DFT results

r²SCAN predicts that CaPtIn [Pnma] has a shear elastic modulus of 29 GPa and a modulus of elasticity in tension of 78 GPa.
r²SCAN predicts that Zn3LaAs3 [Pnma] has a shear elastic modulus of 40 GPa and a modulus of elasticity in tension of 101 GPa.